Calculated properties

HfS2 (P-3m1) with V on 11.1% of the Hf sites (1.7×10²¹ cm⁻³), bulk layered crystal, periodic array of neutral dopants, at the undoped r2SCAN+rVV10 lattice, no spin-orbit coupling by HSE06 on r2SCAN+rVV10 geometries (remark: not checked against measurements) → calculated mean energy of the minority-spin V d level in the gap (above the valence band edge) 1.76 eV, calculated bottom of the minority-spin V d level in the gap (above the valence band edge) 1.72 eV, calculated top of the minority-spin V d level in the gap (above the valence band edge) 1.80 eV, filling of the minority-spin V d level in the gap 0.0 %, share on V of the minority-spin V d level in the gap 54 %
α-cristobalite SiO2(101) with 4.9 single silanols per nm², band of the bend of OH bonded to Si (mixed with the motion of the slab's own bonds; Si-O stretch of OH bonded to Si; the lower in wavenumber of 2 such; 2 modes per cell) at the reacting site after the step O-HfCl3* + HCOOH → O-HfCl2(O2CH)* + HCl (earlier: HfCl4 binds at O-H and loses Cl as HCl), 1.6 nm² cell by rev-vdW-DF2 (remark: such values missed their lab check in r2SCAN+rVV10; the product may have lower forms; less sure, as it couples to atoms that were held) → harmonic band position averaged over modes with intensities as weights 850 cm^-1
GaN (P63mc) with F on 6.25% of the N sites (2.7×10²¹ cm⁻³), periodic array of neutral dopants, at the undoped r2SCAN lattice, site symmetry m, no spin-orbit coupling by LAK on r2SCAN geometries (remark: not checked against measurements; another form is close in energy, and other methods may prefer it) → calculated in-gap impurity band centroid above the valence band edge 1.46 eV, calculated minimum energy E$_{min}$ of the impurity-derived gap states (vs. VBM) 0.62 eV, calculated top of the impurity band in the band gap, measured from the valence band maximum 1.86 eV, fractional occupation of the impurity band in the band gap 100 %, projection of the in-gap impurity band onto the F atom 11 %, proportion of the impurity-induced gap states on the fluorine atom's nearest neighbours 45 %
aqueous H$_{2}$O$_{2}$ oxidation, with HCl participating, of the Ge–Si bond in a cluster mimicking SiGe (GeH(SiH$_{3}$)(OH)-SiH$_{3}$), +3 explicit H2O, [preassociated etchant] = 1 M, stepwise oxidation by r2SCAN-D4/SMD//B3LYP-D4 (remark: this method missed its lab check; the change with temperature is unreliable; ωB97M-V's barriers for Ge and SiGe are far above those from measured etch rates) → log10 of the reaction rate per bond in 1/s from the Eyring equation at 80 °C with the preassociated etchant complex at 1 M 0.1
GaN, As-on-N substitution adjacent to an As-on-N substitution (As$_{\mathrm{N}}$–As$_{\mathrm{N}}$), charge +1, spin 1/2, about Cs symmetry, nucleus: Ga with 3 N at 1.92 to 1.93 Å and 1 As at 2.29 Å, 2.29 Å from the atom with the most spin, mean of 2 alike by DD-PBE0 on HSE06 geometries → ⁶⁹Ga quadrupole coupling constant 18.6 MHz, net unpaired spin inside the atomic Voronoi polyhedron 0.001 electrons
Si(110), with one H on each top Si atom, etch step (*Si)(*SiH)2Si(OH) + OH(g) → (*SiH)2Si(OH)2 + *Si• (OH• breaking the Si-Si back bond), 1.25 nm² cell by rev-vdW-DF2//r2SCAN+rVV10 (remark: not checked against measurements) → E(product) − E(separated reactants) -2.60 eV
freestanding (010)-oriented HfO$_{2}$ thin film 6 cation layers thick, cut from the ferroelectric orthorhombic Pca2_1 phase, bulk P along [001], NH$_{3}$ surface density of 1 per 26 Å² on each of the two faces by HSE06 on r2SCAN+rVV10 geometries (remark: not checked against measurements; sensitive to the arrangement of H; the k-mesh can miss a band edge) → electron affinity E$_{vac}$ − E$_{C}$ (bulk E$_{C}$, avg. of both faces) 0.26 eV
AlF$_{3}$, Al primary knock-on atom (PKA), α-AlF$_{3}$, CN = 6 (F), 176 atoms, 0 K, knock-on along the Miller–Bravais direction [-0.28 1 -0.72 -0.28], 24° from the closest bond, miss distance 0.8 Å to the F atom 1.6 Å in front, one MD run with 74 eV PKA energy by r2SCAN molecular dynamics → final number of aluminum vacancies (V_Al) 1, final number of fluorine vacancies (V_F) 1, residual misplaced atom count (interstitial, shifted or anti-site) 6, number of same-species replacements 3, final displacement of the primary knock-on atom 3.6 angstrom
hydroxylated (010) face of beta-Ga$_{2}$O$_{3}$ bearing 5.8 terminal and 5.8 bridging OH groups per square nanometer, O atom (in CHO2; bonded to C, and to Ga of the surface; one of 2 alike) of the adsorbed product of the step OH* + HCOOH → O2CH* + H2O, at a coverage of 0.73/nm² by r2SCAN on r2SCAN+rVV10 geometries (remark: the product may have lower forms) → ground-state partial charge on O from Bader analysis -1.21 e, QTAIM charge of O in the presence of the core hole, including the hole's charge -0.69 e, increase in the adsorbate's Bader electron population with the core hole (an overestimate of the charge transfer) 0.19, initial-state O 1s CLS range over like atoms (max − min) 0.14 eV
Langmuir–Hinshelwood step IrCl(CO)$_{3}$* + B* → Ir(CO)$_{3}$* + BCl* on the (111) surface of Ir precovered with 21.3 B per nm², supercell area of 1.03 nm² by rev-vdW-DF2 (remark: this method missed its lab check on clean surfaces' barriers; the surface itself rearranges; an adsorbed state may be short-lived; the search may have missed a lower arrangement of the layer) → activation energy relative to the separately adsorbed reactants 1.02 eV
m-ZrO$_{2}$, Au-on-Zr substitution (Au$_{\mathrm{Zr}}$), in the q = +1 charge state by r2SCAN → Bader charge on a single O atom at 2.0 Å from the defect centre, the lower of 2 distinct values there -1.14 e, O Bader charge averaged over 3 atoms of the type with the higher signed value among 2 types 2.0 Å from the defect center -1.05 e, O Bader charge (mean of 2 atoms, 2.1 Å from defect centre) -1.15 e, q$_{Bader}$(O) for one atom 2.9 Å from the defect center -1.29 e, q$_{Bader}$(Zr) for one atom 3.2 Å from the defect center 2.66 e, Zr Bader charge (mean of 2 atoms, 3.4 Å from defect centre) 2.67 e
pristine Ru(0001), C atom (bonded to 3 H and C) of intact adsorbed HNEtMe, at a coverage of 0.99/nm² by RPBE ΔSCF on r2SCAN+rVV10 geometries (remark: its lab check passed, but had no case like this) → C 1s core-level binding energy relative to E$_{F}$ (calibrated against one experimental peak) 284.68 eV
interstitial H in amorphous InGaZnO4 (cooled at 3 K/ps), mean over sites by HISS + transition-state theory with r2SCAN prefactors (remark: a learned potential made the glass; not checked against measurements; leaves out hops that are too fast for the theory, which lowers the mean) → log10(rate/s⁻¹) at T = 400 °C, Grotthuss-type proton hop from O to O with the lowest barrier, charge +1 7.9
the aqueous cleavage of the B-O bond of B(OH)F-OSi(OH)3 (a cluster model of borosilicate glass) by F⁻ with NH4⁺, 3 further explicit waters, etchant at 1 mol/L, its parts already together, associative path by r2SCAN-D4/SMD//B3LYP-D4 (remark: this method missed its lab check; rough, as its top isn't a saddle) → Gibbs energy of activation at 25 °C taken as the largest increase from the reactants or any preceding minimum 70.8 kJ mol⁻¹, log10 of the reaction rate per bond in 1/s from the Eyring equation at 25 °C with the preassociated etchant complex at 1 M 0.4
bare β-Si$_{3}$N$_{4}$ (0001) surface, Zr atom (bonded to 3 N and C, and to 3 N of the surface) of intact adsorbed ZrCp(NMe2)3, at a coverage of 0.67/nm² by PBEsol ΔSCF on r2SCAN+rVV10 geometries (remark: its lab check passed, but had no case like this; the surface is metastable, as it has a lower form; partly dissociated, with a bond stretched by over 18%; its calibration, in a metal, may not carry over; less sure, as electrons probably drifted into a level that the hole pulls down; less sure for a transition metal in a compound) → E$_{B}$(Zr 3d5/2) (adsorbate-free surface E$_{vac}$ = 0, calibrated to one experimental line) 186.82 eV
amorphous La2O3, reaction La-O + H2 → La-H + H-O of one molecule with one La-O bond, lowest found in a search over such bonds by r2SCAN+rVV10 (remark: barely checked against measurements; a learned potential made the glass; probably about 0.2 eV too low, to judge by coupled cluster on molecules; the search is unsure in glasses with a metal; not counting bonds whose product is barely a minimum; the attacked bond doesn't fully break) → transition-state energy relative to the gas-phase molecule and pristine glass 0.11 eV
AlH2(iPr-amd) adsorbed on Al/Ni-terminated NiAl(110), iPr-amd: N,N'-diisopropylacetamidinate by rev-vdW-DF2 (remark: this method missed its lab check on binding energies) → harmonic Gibbs free energy of adsorption at 10 Pa and 400 °C -0.33 eV
a free-standing (101) film of 6 cation layers cut from tetragonal (P42/nmc) Hf0.5Zr0.5O2, indexed on a 3.6 × 3.6 × 5.2 Å cell, Hf and Zr in alternate planes, bare, doped with 1 Be for Hf and 1 O vacancy per 45 Å² cell, dopants in the second cation layer by r2SCAN+rVV10 (remark: this method missed its lab check; the doped film is only metastable; the doped film is only metastable with the dopants in the middle; includes a rearrangement of a face with the dopants in the middle) → ΔE$_{seg}$(Be) relative to the middle of the film, < 0 if favorable -0.970 eV per Be
InN (P63mc) with Ge on 1.39% of the In sites (4.5×10²⁰ cm⁻³), periodic array of neutral dopants, at the undoped r2SCAN lattice, no spin-orbit coupling by r2SCAN (remark: not checked against measurements) → shift of the lowest VBM sublevel (doped − undoped) -0.285 eV, VBM spectral weight (lowest split component) 8 %, valence band edge shift due to doping (second split component from the bottom) 0.000 eV, spectral weight carried by the second-lowest component of the split valence band maximum 90 %
anatase (TiO$_{2}$), Mg-on-Ti substitution adjacent to a N-on-O substitution (Mg$_{\mathrm{Ti}}$–N$_{\mathrm{O}}$), charge 0, spin 1/2, about Cs symmetry, nucleus: O with 3 Ti at 1.91 to 1.99 Å, 2.69 Å from the atom with the most spin, mean of 2 alike by DD-PBE0 on HSE06 geometries → ¹⁷O isotropic hyperfine coupling constant -4.61 MHz, anisotropic ¹⁷O hyperfine coupling constant b (A∥ = a + 2b) -2.86 MHz, ¹⁷O C$_{Q}$ -0.95 MHz, net unpaired spin inside the atomic Voronoi polyhedron 0.017 electrons
gas-phase protolysis of the iridium hexafluoroacetylacetonate Ir(hfac)(CO)$_{2}$ by N$_{2}$H$_{4}$ to Ir(NH$_{2}$NH)(CO)$_{2}$ + enol Hhfac, Hhfac: hexafluoroacetylacetone (enol), hfac: hexafluoroacetylacetonate by ωB97M-V//ωB97X-D3(BJ) (remark: this method missed its lab check on transition metals' reaction enthalpies) → reaction enthalpy ΔH$_{r}$ (298 K) 80.0 kJ mol⁻¹, molar Gibbs energy change on reaction at 100 °C and a pressure of 1 bar 68.7 kJ mol⁻¹, molar Gibbs energy change on reaction at 200 °C and a pressure of 1 bar 65.1 kJ mol⁻¹, molar Gibbs energy change on reaction at 300 °C and a pressure of 1 bar 61.3 kJ mol⁻¹, molar Gibbs energy change on reaction at 400 °C and a pressure of 1 bar 57.4 kJ mol⁻¹
zircon (ZrSiO$_{4}$), H interstitial (H$_{\mathrm{i}}$), net magnetization 0 μB (q = +1), 1 μB (q = 0) by DD-r2SCAN (remark: one charge is never the lowest (negative U); such values missed their lab check) → vertical luminescence energy for conduction-band electron capture, initial defect charge +1 0.33 eV, vertical excitation energy from the defect level to the CBM, initial charge state 0 2.22 eV, vertical luminescence energy for valence-band hole capture, initial defect charge 0 5.46 eV, Franck-Condon photoionization energy for hole release from charge +1 7.35 eV
hexagonal VN (P-6m2), vacancy-mediated Ga diffusion, occupying the N lattice site, associated with a missing N atom by optB86b-vdW on r2SCAN geometries (remark: not checked against measurements; a structure wasn't relaxed in its final electronic state) → solute–vacancy binding energy (positive = attractive) 0.46 eV
AlN, Ge-on-Al substitution adjacent to a Hf-on-Al substitution (Ge$_{\mathrm{Al}}$–Hf$_{\mathrm{Al}}$), charge +1, spin 1/2, about C1 symmetry, nucleus: N with 3 Al at 1.89 to 1.91 Å and 1 Ge at 1.92 Å, 1.92 Å from the atom with the most spin by r2SCAN on HSE06 geometries (remark: this charge is never the stable one) → ¹⁴N nuclear quadrupole coupling constant 1.76 MHz, net unpaired spin inside the atomic Voronoi polyhedron 0.086 electrons
cubic Fe (Im-3m), (100) cleavage through a layer of substitutional Al on Fe sites, 1 Al per 4 primitive in-plane unit cells (planar density 3.22 × 10¹⁴ cm⁻²), electrically neutral cell, fracture plane between layers initially 1.39 Å apart by r2SCAN on rescaled PBEsol geometries (remark: not checked against measurements) → change in unrelaxed cleavage energy per Al atom with respect to the pristine crystal -0.34 eV, peak tensile stress in unrelaxed cleavage, approximated by the stress at PBEsol's peak-stress opening 29.6 GPa, relative shift of the maximum traction from the pure-crystal value, estimated at the opening of maximum traction in PBEsol -8.3 %
gas-phase dissociation AlMe2(NEt2) → AlMe(NEt2) + CH3 by CCSD(T)//ωB97X-D3(BJ) (remark: not checked against measurements) → dissociation energy at 0 K 3.58 eV
amorphous In$_{2}$O$_{3}$, O atom (bonded to 3 In; 3.79 Å from the defect) at an O vacancy (charge 0; the missing O was bonded to 4 In; nearest metals In at 1.7 Å, In at 2.2 Å, In at 2.3 Å, In at 2.6 Å and In at 3.8 Å) by HSE06 on r2SCAN geometries (remark: such values missed their lab check; a learned potential made the glass; it may ionize in a larger cell; includes a lasting rearrangement of the glass) → ¹⁷O C_Q 4.92 MHz
H-covered 4H-SiC(11-20) (bare starting surface, 3.7 H nm⁻²), reaction H(g) → H(surface), 1.07 nm² supercell by r2SCAN+rVV10 (remark: this method missed its lab check on metals) → mean differential reaction energy over the range from zero to this coverage -3.62 eV
TS3, acid (H$_{3}$O⁺) hydrolysis of the Si-O bond of SiF$_{3}$-OSiH$_{3}$ (SiO$_{2}$ cluster), aq., 1 further explicit water, etchant at 1 mol/L, associative path; at this point: Si-O breaks by B3LYP-D4/C-PCM → Si-O bond distance (bond to the leaving group) 2.280 angstrom, magnitude of the unstable-mode frequency 58 cm^-1
short-circuited Nb(111)/wurtzite AlN(0001)/Nb(111) capacitor, 8 cation layers thick, bcc Nb strained to match the film, abrupt interfaces, single domain by r2SCAN+rVV10 (remark: not checked against measurements; an electrode reconstructed) → P$_{⊥}$(mid-film)/P$_{⊥}$(bulk) 100 %
amorphous In-Ga-Zn-O (In:Ga:Zn = 2:3:1), O atom (neighbours Zn at 2.01 Å (which has 5 O), In at 2.15 Å (6 O), In at 2.22 Å (4 O), In at 2.28 Å (6 O); 3.53 Å from the defect) at an O vacancy holding one H (charge 0; as H on metal; the missing O was bonded to 1 In, 1 Ga and 1 Zn; nearest metals Ga at 1.9 Å, Zn at 2.0 Å, In at 2.1 Å, In at 3.2 Å and In at 3.2 Å) by HSE06 on r2SCAN geometries (remark: a learned potential made the glass; it may ionize in a larger cell; this form is never the stable one in HSE06) → s-projected atomic spin population (PAW sphere) 0.012 electrons, on-site p spin magnetisation within the PAW radius 0.055 electrons
pristine Ag(111), ordered monolayer of the phosphonic acid C6H7O3P (R-PO(OH)2 → RPO3* + H2, R = phenyl), 3.47 molecules/nm², 1 per cell by r2SCAN+rVV10 on rev-vdW-DF2 geometries (remark: not checked against measurements) → energy change per molecule on reaction of the gas with the uncoated surface (negative if energy is released) -0.56 eV, substrate workfunction (WF) before SAM deposition 4.51 eV